Relaxed structures from a DFT study of these cases:
- a Si vacancy with N in place of C beside it near the interface of nitrided SiO2 on the polar faces of 4H-SiC
- a Si vacancy near the interface of nitrided SiO2 on the polar faces of 4H-SiC

They can include metastable forms and reference structures, such as a clean host or a free molecule. Learned potentials proposed many of the starting structures, and made any amorphous part.

A periodic cell (C82H3N14O62Si121, charge +1), relaxed in r2SCAN:
282
Lattice="11.0972 0 0 -0.4268 11.089 0 -0.4669 -0.38 26.8402" pbc="T T T"
C 7.981 0.711 0.545
C 2.018 2.068 0.723
C 3.277 7.298 0.698
C 0.2 7.958 0.692
C 10.122 2.949 0.803
C 6.334 6.526 0.761
N 4.997 1.389 0.93
C 1.207 5.067 0.873
N 8.367 8.795 0.895
N 5.396 9.577 0.873
N 2.44 10.26 0.95
N 10.535 10.98 0.906
N 7.087 3.619 0.978
N 4.184 4.294 0.983
N 9.242 5.834 1.015
Si 9.721 1.146 1.311
Si 6.674 1.913 1.349
Si 5.018 7.863 1.28
Si 1.984 8.561 1.334
Si 10.038 9.298 1.299
Si 7.096 10.018 1.254
Si 1.567 0.335 1.364
Si 3.748 2.598 1.366
Si 0.755 3.341 1.431
Si 8.769 4.145 1.433
Si 5.834 4.788 1.439
Si 2.936 5.525 1.431
Si 8.041 7.085 1.408
Si 4.129 10.769 1.363
Si -0.166 6.259 1.47
C 9.675 1.145 3.221
C 6.701 1.868 3.246
C 4.984 7.782 3.202
C 1.982 8.508 3.237
C 10.116 9.249 3.219
C 7.12 10.039 3.189
C 1.566 0.389 3.258
C 3.702 2.601 3.268
C 0.736 3.343 3.303
C 8.823 4.098 3.306
C 5.846 4.839 3.31
C 2.872 5.573 3.302
C -0.128 6.297 3.325
C 7.972 7.066 3.287
C 4.131 10.746 3.255
Si 8.827 10.499 3.847
Si 6.267 0.151 3.874
Si 3.273 0.88 3.896
Si 0.29 1.615 3.89
Si 8.398 2.363 3.891
Si 5.415 3.099 3.899
Si 2.444 3.839 3.918
Si 10.538 4.571 3.926
Si 7.548 5.337 3.925
Si 4.572 6.073 3.908
Si 1.582 6.796 3.91
Si 9.682 7.547 3.909
Si 6.69 8.307 3.857
Si 3.701 9.017 3.861
Si 0.712 9.752 3.876
C 6.266 0.15 5.778
C 3.271 0.883 5.799
C 0.287 1.619 5.792
C 8.401 2.362 5.791
C 5.417 3.103 5.792
C 2.436 3.845 5.809
C 10.54 4.579 5.813
C 7.549 5.33 5.813
C 4.566 6.073 5.804
C 1.578 6.801 5.806
C 9.681 7.544 5.802
C 6.684 8.291 5.77
C 3.702 9.017 5.772
C 0.714 9.752 5.782
C 8.825 10.494 5.762
Si 1.562 0.384 6.416
Si 9.678 1.125 6.401
Si 6.693 1.872 6.407
Si 3.714 2.608 6.415
Si 0.726 3.346 6.413
Si 8.827 4.09 6.413
Si 5.84 4.833 6.419
Si 2.861 5.573 6.425
Si -0.133 6.311 6.417
Si 7.968 7.059 6.412
Si 4.983 7.797 6.411
Si 1.998 8.528 6.409
Si 10.104 9.269 6.405
Si 7.115 10.007 6.396
Si 4.132 10.744 6.401
C 1.549 0.384 8.335
C 9.676 1.124 8.296
C 6.691 1.879 8.302
C 3.719 2.611 8.3
C 0.725 3.349 8.301
C 8.828 4.093 8.301
C 5.837 4.832 8.314
C 2.858 5.572 8.322
C -0.134 6.315 8.31
C 7.967 7.054 8.311
C 4.98 7.793 8.309
C 1.994 8.531 8.305
C 10.102 9.269 8.301
C 7.111 10.002 8.295
C 4.135 10.75 8.298
Si 7.957 0.638 8.912
Si 4.986 1.382 8.935
Si 2.021 2.109 8.934
Si 10.11 2.854 8.892
Si 7.122 3.604 8.928
Si 1.148 5.083 8.925
Si 9.255 5.82 8.926
Si 6.257 6.56 8.937
Si 3.274 7.305 8.944
Si 0.286 8.045 8.929
Si 8.394 8.78 8.933
Si 5.402 9.513 8.94
Si 2.431 10.259 8.944
Si 10.936 -0.111 8.954
Si 4.136 4.333 8.951
N 10.302 10.924 10.716
C 7.934 0.641 10.804
C 4.994 1.391 10.845
C 2.074 2.246 10.764
C 10.118 2.823 10.783
C 7.137 3.61 10.831
C 1.139 5.101 10.833
C 9.261 5.814 10.832
C 6.257 6.561 10.839
C 0.262 8.075 10.836
C 8.391 8.777 10.835
C 2.554 10.155 10.796
C 4.151 4.349 10.866
C 3.261 7.311 10.85
C 5.398 9.503 10.851
Si 9.657 1.083 11.331
Si 0.729 3.34 11.344
Si 6.693 1.889 11.441
Si 8.856 4.073 11.421
Si 7.968 7.058 11.435
Si 10.092 9.327 11.442
Si 3.711 2.596 11.489
Si 5.866 4.84 11.475
Si 2.854 5.578 11.465
Si -0.145 6.34 11.459
Si 4.97 7.776 11.491
Si 1.947 8.545 11.514
Si 7.101 10.006 11.45
Si 4.13 10.774 11.505
C 9.693 1.077 13.213
C 0.736 3.199 13.222
C 6.719 1.888 13.315
C 7.989 7.064 13.303
C 7.098 10.001 13.342
C 3.734 2.604 13.422
C 8.893 4.06 13.352
C 5.909 4.84 13.389
C 2.856 5.56 13.37
C -0.131 6.322 13.384
C 4.964 7.739 13.417
C 1.963 8.488 13.393
C 10.127 9.327 13.366
C 4.135 10.735 13.4
Si 0.364 1.419 13.5
C 1.623 0.353 13.92
Si 8.451 2.337 13.897
Si 2.428 3.84 13.854
Si 10.605 4.578 13.853
Si 7.641 5.348 13.93
Si 8.792 10.501 13.929
Si 6.272 0.166 13.973
Si 5.482 3.135 14.02
Si 9.658 7.616 13.951
Si 6.687 8.268 13.978
Si 3.678 8.994 13.955
Si 3.337 0.886 14.132
Si 4.576 5.99 14.05
Si 1.572 6.74 14.089
Si 0.724 9.713 14.164
C 0.84 3.747 14.821
O 8.523 2.16 15.527
O 7.945 5.438 15.539
H 6.704 8.26 15.459
H 0.616 2.967 15.55
O 3.481 8.914 15.577
O 8.613 10.719 15.562
N 6.385 0.431 15.709
O 3.751 1.011 15.725
O 4.539 5.666 15.68
N 9.503 7.756 15.665
N 5.475 3.131 15.772
N 1.639 6.733 15.862
N 0.738 9.326 15.886
Si 8.012 0.747 16.199
Si 2.145 8.369 16.33
Si 5.174 1.499 16.351
Si 8.992 6.297 16.433
Si 5.034 4.511 16.744
O 10.36 5.393 16.658
Si -0.626 8.72 16.747
Si 0.612 6.192 17.188
O 6.124 5.21 17.719
O 0.001 7.598 17.748
O 8.005 0.886 17.773
O 3.928 3.919 17.812
O 8.255 6.748 17.763
O 2.62 8.296 17.846
O 9.75 9.639 17.862
O 5.045 1.571 17.965
Si 6.893 6.37 18.541
O 1.154 5.595 18.615
O 5.996 7.71 18.671
O 0.309 0.614 18.8
Si 4.035 2.593 18.765
O 2.576 1.922 18.908
Si 10.026 10.454 19.233
Si 7.654 0.405 19.278
O 2.082 10.361 19.312
O 6.056 10.363 19.298
Si 2.495 8.801 19.366
Si 1.76 0.693 19.529
Si 5.568 8.861 19.734
O 9.028 -0.224 19.807
O 7.438 5.826 19.949
Si 0.689 6.339 20.037
O 3.979 8.775 19.994
O 7.419 1.751 20.131
O 10.147 6.208 20.123
O 1.454 7.792 20.101
O 4.6 2.853 20.242
O -0.359 9.794 20.567
Si 8.808 5.525 20.767
O 8.927 3.899 20.867
O 1.472 0.832 21.131
O 6.271 8.469 21.125
Si 7.917 2.719 21.348
O 1.191 5.619 21.403
Si 5.121 2.636 21.758
Si 0.233 10.676 21.823
O 6.546 3.396 21.907
O 5.427 1.087 22.145
O 8.573 6.144 22.23
O 7.618 10.434 22.169
O 8.647 1.848 22.505
Si 6.621 9.217 22.5
O 10.549 0.087 22.748
O 3.986 3.134 22.776
O 1.269 9.908 22.804
Si 8.991 0.344 23.003
Si 1.292 5.777 23.008
O 5.309 9.816 23.221
O 2.346 6.922 23.443
Si 5.28 0.241 23.521
Si 7.725 6.617 23.501
O 7.331 8.169 23.458
O 1.827 4.376 23.58
O 6.392 5.711 23.672
O -0.102 6.135 23.735
O 3.723 0.228 23.876
Si 3.185 3.67 24.063
Si 2.038 10.363 24.165
O 8.65 0.027 24.574
O 4.584 7.325 24.706
O 6.152 0.862 24.761
O 4.199 4.688 24.805
Si 5.295 5.871 24.837
O 8.631 6.542 24.817
Si 2.986 7.527 24.792
O 2.567 9.061 24.94
O 1.504 0.137 25.129
O 2.653 2.535 25.088
Si 10.122 6.06 25.096
O -0.057 2.167 25.213
O 8.264 2.379 25.352
Si 7.608 0.871 25.504
O 9.979 4.479 25.469
Si 1.419 1.658 25.684
Si 9.73 2.921 25.822
O 2.516 6.706 26.123
O -0.294 7.154 26.124
O 6.135 5.876 26.214
H 0.784 4.691 26.623

A periodic cell (C82H3N14O62Si121, charge +2, net moment 1 μB), relaxed in r2SCAN:
282
Lattice="11.0972 0 0 -0.4268 11.089 0 -0.4669 -0.38 26.8402" pbc="T T T"
C 7.984 0.703 0.542
C 2.023 2.06 0.715
C 3.284 7.29 0.691
C 0.207 7.95 0.683
C 10.127 2.941 0.795
C 6.341 6.517 0.753
N 5.003 1.379 0.924
C 1.214 5.06 0.865
N 8.372 8.787 0.887
N 5.403 9.569 0.866
N 2.447 10.251 0.943
N 10.54 10.972 0.898
N 7.093 3.61 0.973
N 4.191 4.286 0.976
N 9.249 5.826 1.011
Si 7.101 10.01 1.242
Si 1.573 0.326 1.35
Si 9.726 1.137 1.298
Si 6.68 1.904 1.341
Si 5.026 7.854 1.269
Si 1.992 8.552 1.323
Si 10.043 9.29 1.284
Si 3.754 2.59 1.353
Si 0.762 3.333 1.418
Si 8.776 4.137 1.423
Si 5.841 4.779 1.428
Si 2.943 5.517 1.419
Si 8.047 7.078 1.398
Si 4.137 10.76 1.351
Si -0.159 6.251 1.46
C 1.574 0.379 3.248
C 9.68 1.134 3.211
C 6.708 1.859 3.24
C 4.992 7.774 3.196
C 1.991 8.498 3.228
C 10.122 9.239 3.208
C 7.126 10.029 3.183
C 4.14 10.735 3.248
C 3.711 2.593 3.259
C 0.744 3.336 3.292
C 8.83 4.089 3.3
C 5.854 4.83 3.303
C 2.881 5.566 3.295
C -0.12 6.288 3.319
C 7.978 7.058 3.281
Si 6.697 8.299 3.85
Si 3.709 9.007 3.849
Si 8.834 10.487 3.833
Si 6.276 0.142 3.864
Si 3.283 0.871 3.877
Si 0.295 1.607 3.869
Si 8.405 2.354 3.878
Si 5.426 3.091 3.886
Si 2.452 3.832 3.902
Si 10.546 4.562 3.913
Si 7.555 5.329 3.914
Si 4.582 6.065 3.896
Si 1.59 6.788 3.898
Si 9.688 7.538 3.896
Si 0.717 9.738 3.857
C 6.276 0.141 5.776
C 3.281 0.875 5.786
C 0.292 1.611 5.771
C 8.41 2.353 5.782
C 5.433 3.095 5.786
C 2.447 3.838 5.798
C 10.549 4.57 5.806
C 7.557 5.323 5.806
C 4.579 6.065 5.796
C 1.587 6.793 5.801
C 9.685 7.534 5.794
C 6.692 8.283 5.771
C 3.71 9.008 5.77
C 0.72 9.734 5.766
C 8.832 10.48 5.752
Si 1.564 0.369 6.366
Si 9.684 1.11 6.375
Si 6.707 1.862 6.4
Si 3.73 2.603 6.386
Si 0.736 3.335 6.388
Si 8.833 4.083 6.396
Si 5.851 4.825 6.41
Si 2.876 5.568 6.406
Si -0.128 6.305 6.401
Si 7.975 7.049 6.407
Si 4.993 7.787 6.405
Si 2.006 8.518 6.397
Si 10.11 9.255 6.391
Si 7.124 9.999 6.392
Si 4.143 10.735 6.384
C 1.549 0.361 8.268
C 9.683 1.104 8.27
C 6.709 1.867 8.307
C 3.738 2.608 8.283
C 0.741 3.334 8.296
C 8.834 4.087 8.285
C 5.846 4.822 8.316
C 2.876 5.571 8.304
C -0.128 6.309 8.295
C 7.976 7.042 8.315
C 4.987 7.784 8.315
C 2.003 8.524 8.319
C 10.108 9.254 8.301
C 7.119 9.997 8.305
C 4.142 10.742 8.298
Si 2.042 2.067 8.809
Si 10.938 -0.12 8.921
Si 7.981 0.63 8.927
Si 5.008 1.378 8.923
Si 10.097 2.83 8.853
Si 7.135 3.597 8.928
Si 4.142 4.332 8.937
Si 1.166 5.091 8.888
Si 9.268 5.806 8.924
Si 6.266 6.548 8.939
Si 3.283 7.295 8.949
Si 0.289 8.029 8.929
Si 8.398 8.768 8.931
Si 5.411 9.502 8.934
Si 2.427 10.263 8.871
C 2.082 1.887 10.717
C 10.115 2.789 10.716
N 10.361 10.922 10.721
C 7.989 0.635 10.843
C 5.019 1.389 10.842
C 7.154 3.603 10.835
C 1.172 5.06 10.765
C 9.281 5.797 10.837
C 6.257 6.548 10.848
C 8.393 8.772 10.842
C 2.344 10.419 10.83
C 4.127 4.328 10.867
C 3.248 7.33 10.874
C 0.273 8.056 10.851
C 5.378 9.502 10.855
C 2.122 0.549 11.192
Si 0.746 3.263 11.165
Si 9.733 1.093 11.404
Si 6.727 1.885 11.449
Si 8.887 4.052 11.434
Si 7.983 7.04 11.439
Si 10.097 9.314 11.432
Si 3.752 2.596 11.498
Si 5.871 4.821 11.487
Si 2.834 5.564 11.496
Si -0.115 6.275 11.481
Si 4.973 7.763 11.503
Si 1.947 8.571 11.498
Si 7.105 10.006 11.461
Si 4.165 10.782 11.486
C 0.793 3.265 12.894
C 9.796 1.133 13.322
C 6.707 1.883 13.322
C 8.01 7.062 13.306
C 3.674 2.596 13.404
C 8.929 4.04 13.357
C 5.911 4.828 13.403
C 2.835 5.523 13.435
C -0.108 6.254 13.437
C 4.97 7.731 13.429
C 1.974 8.531 13.381
C 10.139 9.359 13.369
C 7.098 10.014 13.354
C 4.089 10.731 13.377
Si 8.443 2.35 13.932
Si 2.237 3.762 13.917
Si -0.356 4.379 13.896
Si 7.678 5.327 13.933
Si 6.252 0.177 13.979
Si 0.378 1.87 14.007
Si 5.452 3.126 14.03
Si 9.687 7.581 13.963
Si 6.705 8.263 13.99
Si 3.696 8.987 13.96
Si 8.797 10.551 13.967
Si 3.292 0.898 14.111
Si 4.566 5.968 14.076
Si 1.57 6.729 14.116
Si 0.71 9.66 14.17
C 0.752 3.366 15.233
O 7.969 5.444 15.541
H 6.72 8.254 15.47
O 8.44 2.168 15.563
O 3.484 8.947 15.576
O 8.562 10.727 15.595
N 6.312 0.422 15.712
O 3.652 0.982 15.707
O 4.548 5.679 15.707
N 9.517 7.784 15.668
N 5.398 3.112 15.776
N 1.638 6.795 15.882
N 0.741 9.402 15.871
Si 7.942 0.75 16.227
H 0.721 3.364 16.32
Si 5.089 1.483 16.354
Si 8.991 6.322 16.444
Si 2.162 8.414 16.355
O 10.367 5.449 16.697
Si 5.022 4.511 16.766
Si 10.451 8.768 16.753
Si 0.613 6.248 17.216
O 6.142 5.194 17.716
O 8.228 6.798 17.748
O 0.028 7.679 17.748
O 7.926 0.879 17.794
O 3.922 3.936 17.842
O 2.62 8.393 17.867
O 9.739 9.695 17.852
O 4.951 1.545 17.959
Si 6.887 6.37 18.546
O 1.171 5.649 18.625
O 5.965 7.692 18.696
O 0.309 0.637 18.813
Si 4.01 2.608 18.796
O 2.537 1.979 18.968
Si 10.02 10.483 19.246
Si 7.627 0.404 19.314
O 6.043 10.35 19.339
Si 2.489 8.847 19.41
O 2.094 10.412 19.376
Si 1.74 0.732 19.58
O 9.02 -0.206 19.813
Si 5.557 8.845 19.768
O 7.457 5.818 19.936
O 3.969 8.777 20.032
O 10.156 6.215 20.123
Si 0.696 6.363 20.061
O 1.443 7.825 20.115
O 7.41 1.76 20.152
O 4.63 2.852 20.248
O -0.365 9.806 20.566
Si 8.817 5.529 20.773
O 8.936 3.903 20.884
O 1.424 0.86 21.173
O 6.266 8.443 21.152
Si 7.926 2.723 21.368
O 1.208 5.629 21.407
Si 5.135 2.636 21.772
Si 0.218 10.67 21.842
O 6.557 3.399 21.933
O 5.437 1.084 22.152
O 8.576 6.165 22.225
O 7.596 10.437 22.164
O 8.664 1.841 22.509
Si 6.615 9.212 22.518
O 10.532 0.041 22.779
O 3.987 3.13 22.775
O 1.273 9.899 22.797
Si 8.978 0.331 23.01
Si 1.302 5.777 23.015
O 5.302 9.811 23.236
O 2.357 6.922 23.444
Si 5.277 0.24 23.527
Si 7.73 6.624 23.504
O 7.342 8.179 23.479
O 1.831 4.373 23.583
O 6.396 5.718 23.664
O -0.097 6.133 23.73
O 3.717 0.23 23.867
Si 3.19 3.666 24.063
Si 2.041 10.356 24.16
O 8.629 0.012 24.576
O 4.595 7.324 24.716
O 6.139 0.865 24.772
O 4.206 4.685 24.803
Si 5.302 5.867 24.833
O 8.635 6.532 24.819
Si 2.996 7.526 24.792
O 2.576 9.061 24.939
O 1.504 0.128 25.125
O 2.658 2.531 25.088
Si 10.128 6.052 25.09
O -0.055 2.157 25.205
O 8.265 2.372 25.348
Si 7.599 0.868 25.504
O 9.988 4.471 25.464
Si 1.422 1.651 25.674
Si 9.733 2.913 25.811
O 2.519 6.701 26.119
O -0.285 7.145 26.119
O 6.147 5.863 26.209
H 0.791 4.687 26.614

A periodic cell (C82H3N14O62Si121, charge +2, net moment 1 μB), relaxed in r2SCAN:
282
Lattice="11.0972 0 0 -0.4268 11.089 0 -0.4669 -0.38 26.8402" pbc="T T T"
C 7.978 0.713 0.541
C 2.014 2.069 0.721
C 3.266 7.284 0.674
C 0.207 7.945 0.674
C 10.118 2.951 0.799
C 6.322 6.523 0.752
N 4.994 1.389 0.928
C 1.201 5.061 0.869
N 8.37 8.796 0.895
N 5.394 9.582 0.872
N 2.44 10.266 0.949
N 10.534 10.981 0.906
N 7.081 3.62 0.975
N 4.178 4.29 0.982
N 9.235 5.835 1.013
Si 7.097 10.026 1.247
Si 9.715 1.15 1.305
Si 6.672 1.913 1.344
Si 5.018 7.878 1.282
Si 1.985 8.582 1.336
Si 10.037 9.307 1.297
Si 1.564 0.342 1.361
Si 3.742 2.594 1.363
Si 0.75 3.336 1.429
Si 8.763 4.143 1.429
Si 5.826 4.782 1.438
Si 2.929 5.511 1.43
Si 8.041 7.09 1.408
Si 4.13 10.777 1.362
Si -0.171 6.249 1.466
C 9.674 1.143 3.217
C 6.699 1.867 3.243
C 4.977 7.78 3.194
C 1.983 8.504 3.227
C 10.118 9.245 3.215
C 7.118 10.038 3.184
C 1.566 0.389 3.256
C 3.699 2.599 3.266
C 0.733 3.342 3.301
C 8.819 4.097 3.302
C 5.842 4.838 3.308
C 2.868 5.571 3.299
C -0.133 6.295 3.319
C 7.965 7.064 3.284
C 4.13 10.746 3.254
Si 8.823 10.503 3.846
Si 6.265 0.155 3.876
Si 3.271 0.882 3.9
Si 0.287 1.616 3.893
Si 8.394 2.364 3.891
Si 5.411 3.098 3.9
Si 2.439 3.836 3.919
Si 10.533 4.569 3.925
Si 7.543 5.334 3.925
Si 4.567 6.07 3.909
Si 1.577 6.792 3.909
Si 9.679 7.545 3.909
Si 6.688 8.31 3.859
Si 3.701 9.024 3.866
Si 0.709 9.759 3.88
C 6.265 0.148 5.777
C 3.271 0.881 5.801
C 0.287 1.617 5.793
C 8.399 2.36 5.789
C 5.415 3.102 5.791
C 2.434 3.843 5.806
C 10.535 4.579 5.807
C 7.546 5.329 5.81
C 4.563 6.071 5.801
C 1.575 6.798 5.801
C 9.677 7.543 5.798
C 6.681 8.289 5.767
C 3.7 9.015 5.77
C 0.715 9.751 5.782
C 8.824 10.492 5.757
Si 1.566 0.383 6.426
Si 9.677 1.123 6.403
Si 6.691 1.869 6.412
Si 3.713 2.607 6.419
Si 0.723 3.347 6.412
Si 8.825 4.088 6.415
Si 5.839 4.83 6.422
Si 2.859 5.569 6.427
Si -0.136 6.308 6.418
Si 7.965 7.055 6.415
Si 4.982 7.792 6.415
Si 1.998 8.52 6.414
Si 10.103 9.265 6.408
Si 7.114 10.004 6.4
Si 4.133 10.74 6.409
C 1.552 0.383 8.347
C 9.674 1.125 8.295
C 6.684 1.876 8.303
C 3.714 2.61 8.302
C 0.719 3.354 8.294
C 8.823 4.093 8.299
C 5.835 4.83 8.313
C 2.856 5.568 8.32
C -0.139 6.316 8.306
C 7.965 7.054 8.308
C 4.978 7.79 8.308
C 1.994 8.524 8.302
C 10.103 9.27 8.299
C 7.111 10.001 8.294
C 4.132 10.744 8.301
Si 7.954 0.636 8.916
Si 4.979 1.375 8.943
Si 2.008 2.117 8.919
Si 10.107 2.855 8.894
Si 7.119 3.601 8.932
Si 1.145 5.087 8.926
Si 9.253 5.818 8.929
Si 6.257 6.556 8.941
Si 3.274 7.297 8.95
Si 0.287 8.043 8.932
Si 8.395 8.778 8.936
Si 5.403 9.507 8.947
Si 2.428 10.242 8.949
Si 10.936 -0.11 8.956
Si 4.135 4.33 8.954
N 10.312 10.933 10.716
C 7.934 0.639 10.804
C 4.984 1.38 10.849
C 2.065 2.312 10.757
C 10.115 2.828 10.782
C 7.133 3.605 10.831
C 1.136 5.118 10.832
C 9.26 5.813 10.831
C 6.26 6.556 10.838
C 0.266 8.078 10.835
C 8.399 8.777 10.834
C 2.565 10.114 10.799
C 4.15 4.338 10.867
C 3.268 7.291 10.851
C 5.404 9.496 10.852
Si 9.657 1.086 11.333
Si 6.689 1.884 11.446
Si 0.707 3.382 11.358
Si 8.85 4.075 11.426
Si 7.97 7.058 11.437
Si 10.101 9.328 11.443
Si 3.726 2.601 11.502
Si 5.865 4.837 11.479
Si 2.859 5.573 11.468
Si -0.148 6.348 11.461
Si 4.973 7.768 11.495
Si 1.963 8.515 11.512
Si 7.104 10 11.454
Si 4.139 10.757 11.51
C 9.697 1.078 13.213
C 0.741 3.2 13.222
C 6.722 1.885 13.316
C 7.992 7.064 13.302
C 7.103 9.999 13.343
C 3.739 2.602 13.424
C 8.893 4.06 13.354
C 5.911 4.838 13.39
C 2.859 5.556 13.371
C -0.13 6.324 13.384
C 4.969 7.735 13.417
C 1.971 8.477 13.39
C 10.132 9.328 13.362
C 4.145 10.728 13.401
Si 0.368 1.42 13.487
C 1.638 0.345 13.877
Si 8.453 2.338 13.901
Si 2.432 3.839 13.86
Si 10.6 4.586 13.865
Si 7.641 5.35 13.933
Si 8.796 10.5 13.931
Si 6.278 0.163 13.978
Si 5.488 3.134 14.027
Si 9.659 7.619 13.952
Si 6.69 8.266 13.982
Si 3.683 8.989 13.957
Si 3.351 0.881 14.127
Si 4.58 5.988 14.055
Si 1.576 6.738 14.092
Si 0.733 9.704 14.152
C 0.837 3.744 14.817
O 8.525 2.16 15.528
H 0.608 2.966 15.546
O 7.946 5.444 15.54
H 6.706 8.258 15.462
O 3.485 8.915 15.576
O 8.618 10.722 15.561
N 6.388 0.43 15.711
O 3.75 1.006 15.721
O 4.542 5.664 15.682
N 9.502 7.764 15.664
N 5.475 3.129 15.776
N 1.642 6.736 15.861
N 0.743 9.333 15.875
Si 8.015 0.747 16.204
Si 2.149 8.372 16.331
Si 5.173 1.496 16.355
Si 8.992 6.305 16.435
O 10.361 5.4 16.648
Si -0.623 8.729 16.743
Si 5.038 4.511 16.751
Si 0.614 6.196 17.185
O 6.129 5.211 17.722
O 0.004 7.605 17.741
O 8.008 0.887 17.776
O 3.93 3.92 17.814
O 8.257 6.753 17.765
O 2.622 8.298 17.845
O 9.757 9.649 17.857
O 5.04 1.569 17.966
Si 6.895 6.373 18.544
O 1.153 5.598 18.611
O 5.994 7.711 18.672
O 0.304 0.623 18.81
Si 4.033 2.593 18.767
O 2.573 1.926 18.911
Si 10.026 10.457 19.235
Si 7.654 0.403 19.281
O 2.077 10.363 19.307
O 6.053 10.365 19.299
Si 2.495 8.805 19.365
Si 1.759 0.696 19.532
Si 5.565 8.863 19.733
O 9.025 -0.234 19.81
O 7.44 5.834 19.955
Si 0.691 6.341 20.032
O 3.977 8.78 19.996
O 7.423 1.75 20.136
O 10.15 6.211 20.126
O 1.455 7.793 20.101
O 4.601 2.855 20.244
O -0.359 9.792 20.567
Si 8.811 5.528 20.767
O 8.928 3.903 20.87
O 1.479 0.828 21.137
O 6.269 8.472 21.126
Si 7.921 2.721 21.349
O 1.198 5.616 21.397
Si 5.125 2.636 21.756
Si 0.234 10.673 21.821
O 6.549 3.393 21.912
O 5.421 1.084 22.145
O 8.583 6.145 22.236
O 7.612 10.441 22.175
O 8.653 1.854 22.509
Si 6.618 9.221 22.498
O 10.552 0.084 22.751
O 3.995 3.137 22.782
O 1.266 9.902 22.808
Si 8.995 0.348 23
Si 1.301 5.773 22.996
O 5.305 9.813 23.226
O 2.358 6.919 23.437
Si 5.277 0.24 23.519
Si 7.731 6.626 23.498
O 7.328 8.174 23.46
O 1.831 4.377 23.585
O 6.402 5.715 23.68
O -0.086 6.142 23.735
O 3.722 0.223 23.889
Si 3.19 3.668 24.062
Si 2.032 10.363 24.164
O 8.657 0.036 24.576
O 4.584 7.325 24.73
O 6.148 0.863 24.761
O 4.199 4.692 24.815
Si 5.298 5.869 24.834
O 8.641 6.56 24.82
Si 2.987 7.535 24.778
O 2.551 9.058 24.951
O 1.5 0.136 25.135
O 2.656 2.538 25.093
Si 10.127 6.059 25.081
O -0.057 2.174 25.212
O 8.258 2.389 25.353
Si 7.606 0.876 25.493
O 9.98 4.486 25.472
Si 1.419 1.66 25.678
Si 9.727 2.923 25.814
O 2.514 6.703 26.125
O -0.28 7.168 26.12
O 6.136 5.882 26.22
H 0.78 4.68 26.619
